crystal	symmetry	system	theory	remark	result
triclinic RbY₆C₂Br₁₂	P1̄, triclinic	-	r2SCAN+rVV10	-	distance to the next valence band of its spin 0.79 eV
polar orthorhombic HfO₂	Pca2₁, orthorhombic	tungsten-for-hafnium substitution	r2SCAN with HSE06 band edges	further charges may be stable	transition level below conduction band (0/-1) 1.27 eV
orthorhombic AgHg₂BS₄	Pmn2₁, orthorhombic	-	r²SCAN	-	field gradient Vzz (Hg) -14.6 ×10²¹ V/m²; field gradient's asymmetry (Hg) 1; quadrupole coupling size (Hg) 136 MHz; highest NQR line (Hg) 78.7 MHz
Bi2NiPtO6	R3	-	r2SCAN+U	-	rms displacement at 298 K (Bi, c) 0.077 Å; rms displacement at 298 K (Bi, perpendicular to c) 0.079 Å; rms displacement at 298 K (Ni, c) 0.074 Å; rms displacement at 298 K (Ni, perpendicular to c) 0.071 Å; rms displacement at 298 K (Pt, c) 0.061 Å; rms displacement at 298 K (Pt, perpendicular to c) 0.058 Å